Calculated properties

r²SCAN gives an O atom (bonded to 1 Ga and 2 Zn; 3.50 Å from the defect) at interstitial H (charge +1; as a hydroxyl; nearest metals Ga at 2.5 Å, Zn at 2.5 Å, Zn at 2.7 Å, Ga at 2.8 Å and Ga at 3.0 Å) in am-InGaZnO4 (remark: not checked against measurements; a learned potential made the glass; includes a lasting rearrangement of the glass; without the cell's charged background, about 0.2 eV higher per unit of positive charge; with the core hole its sign may differ) an initial-state O 1s binding energy relative to the average for oxygen in the defect-free film of -0.64 eV and a change in the atom's initial-state O 1s binding energy on introducing the defect of -0.10 eV.